Compound & Case & Theory & Remark & Result \\
\hline
Ru(PF$_{3}$)$_{3}$(a) → Ru(PF$_{3}$)$_{2}$(a) + PF$_{3}$(a) on the ruthenium (0001) surface & - & optB88-vdW//rev-vdW-DF2 & this method puts whole depositions too far uphill & reaction energy E$_{rxn}$, non-interacting separate adsorbates -0.10 eV \\
otherwise hydrogen-covered silicon (001)-(2×1) surface & reaction BH2* + H* → BH* + H2(g) (elimination from an adsorbed fragment; the group's H leaves with the other site's H) at the two atoms of one dimer (Si-BH2 and Si-H), 2.36 nm² cell & rev-vdW-DF2//r2SCAN+rVV10 & not checked against measurements & reaction energy to separated products at the most favourable site found 1.43 eV \\
bare Mo(110) & reaction [CH3O3S]* + MoCl5 → Cl* + [CH3O3S]MoCl4* at a full inhibitor layer of methanesulfonic acid (bound by MeSO3H → CH3SO3* + ½ H2; 5.9 per nm²), less one molecule per cell,, 1.54 nm² cell & optB88-vdW//r2SCAN+rVV10 & not checked against measurements; the reference layer relaxed to a lower form & ΔE$_{r}$ for forming the adsorbed products from the non-interacting reactants -1.63 eV \\
low-cristobalite SiO$_{2}$(101) with 4.9 single silanol groups per square nanometre & reaction O-Hf(C5H5)(NMe2)2* + H2 → O-HfH(C5H5)(NMe2)* + HNMe2 (co-reactant's ligand exchange; following O-H* + HfCp(NMe2)3 → O-Hf(C5H5)(NMe2)2* + HNMe2; the grafted Hf is bonded to one O of the surface), 1.63 nm² cell & rev-vdW-DF2//r2SCAN+rVV10 & not checked against measurements; other bonds change too & ΔE$_{rxn}$ from the separated reactants to the separated products 1.03 eV; pre-desorption reaction energy, from separated reactants to adsorbed products 0.12 eV; energy required to desorb the gaseous product 0.91 eV \\
bond scission of adsorbed CF$_{2}$C(O)CHC(CF$_{2}$)O that gives CF$_{2}$C(O)CHC(CF)O* and F* on copper (111) & - & r2SCAN+rVV10//rev-vdW-DF2 & not checked against measurements & reaction energy E$_{rxn}$, non-interacting separate adsorbates 0.24 eV \\
surface reaction cyclo[CCHCHCHCHCH](ads) → cyclo[CCCHCHCHCH](ads) + H(ads) on Rh(111) & - & RPBE//rev-vdW-DF2 & not checked against measurements & reaction energy E$_{rxn}$, non-interacting separate adsorbates -0.12 eV \\
amorphous HfO$_{2}$ with 6.7 OH per 100 Å² of surface & reaction [C2H5O]* + MoCl5 → Cl* + [C2H5O]MoCl4 at a full inhibitor layer of ethanol (bound by EtOH + OH* → C2H5O* + H2O; 5.9 per nm²), less one molecule per cell,, 1.19 nm² cell & rev-vdW-DF2//r2SCAN+rVV10 & not checked against measurements; in the adsorbed product the ligand only bridges to the surface; one patch of a glass that a learned potential made & ΔE$_{r}$ for forming the adsorbed products from the non-interacting reactants -1.78 eV \\
elementary step cyclo[CCCH$_{2}$CH$_{2}$CCCH$_{2}$CH$_{2}$]* + O* -> cyclo[CCCH$_{2}$CH$_{2}$CCCH$_{2}$CH]* + OH* on the Ir(211) surface & - & optB88-vdW//rev-vdW-DF2 & not checked against measurements & reaction energy E$_{rxn}$, non-interacting separate adsorbates -0.14 eV \\
a-Si$_{3}$N$_{4}$ with 4.3 NH$_{2}$/nm² and 4.3 NH/nm² & reaction N-H* + HBpin → N-B(pin)* + H2 (HBpin = pinacolborane), 1.16 nm² cell & r2SCAN+rVV10 & not checked against measurements; its edge-sharing tetrahedra may be unusually reactive; one patch of a glass that a learned potential made; the slab has a lower form & ΔE$_{r}$ for forming the adsorbed products from the non-interacting reactants -1.19 eV; ΔE$_{rxn}$ (separated reactants → separated products) -1.13 eV; reaction energy between isolated reactants and isolated products, surface annealed -1.23 eV; energy of desorption of the volatile product 0.06 eV \\
bond scission of adsorbed CH$_{2}$CO that gives CHCO* and H* on cobalt (0001) & - & optB88-vdW//rev-vdW-DF2 & not checked against measurements & reaction energy E$_{rxn}$, non-interacting separate adsorbates -0.44 eV \\
reaction CHCCHCHC* → CCHCHC* + CH* on Mo/Si-terminated tetragonal MoSi2(110) & - & optB88-vdW//rev-vdW-DF2 & not checked against measurements & reaction energy E$_{rxn}$, non-interacting separate adsorbates -0.67 eV \\
amorphous Al$_{2}$O$_{3}$ with 7.2 OH per 100 Å² of surface & reaction O-H* + Ru(EtCp)(dmpd) → O-Ru(EtCp)* + Hdmpd (Ru(EtCp)(dmpd) = (2,4-dimethylpentadienyl)(ethylcyclopentadienyl)ruthenium), 1.11 nm² cell & optB88-vdW//r2SCAN+rVV10 & not checked against measurements; one patch of a glass that a learned potential made; the slab has a lower form & ΔE$_{r}$ for forming the adsorbed products from the non-interacting reactants -0.62 eV; ΔE$_{rxn}$ (separated reactants → separated products) 0.54 eV; energy of desorption of the volatile product 1.16 eV \\
decomposition of adsorbed SiClN(C(CH$_{3}$)(NCH$_{3}$))(CH$_{3}$) to adsorbed N,N'-dimethylacetamidinate and adsorbed SiCl over the Ni/Si-terminated (111) surface of NiSi & Me-amd: N,N'-dimethylacetamidinate & rev-vdW-DF2 & not checked against measurements & reaction energy E$_{rxn}$, non-interacting separate adsorbates -0.79 eV \\
CH$_{3}$N_ads → CH$_{2}$N_ads + H_ads on silicon-terminated NiSi$_{2}$(111) & - & rev-vdW-DF2 & not checked against measurements & reaction energy E$_{rxn}$, non-interacting separate adsorbates 0.00 eV \\
loss of one H atom from adsorbed CH$_{3}$NCH$_{2}$ to the surface, forming CH$_{3}$NCH* and H*, on Si-terminated TiSi$_{2}$ (C54) (111) & - & rev-vdW-DF2 & not checked against measurements & reaction energy E$_{rxn}$, non-interacting separate adsorbates 0.17 eV \\
reaction Al(MeCp)(CH3)2* → Al(MeCp)(CH3)* + CH3* on Al/Sc-terminated Al3Sc(111) & - & rev-vdW-DF2 & this method puts whole depositions too far uphill & reaction energy E$_{rxn}$, non-interacting separate adsorbates 0.00 eV \\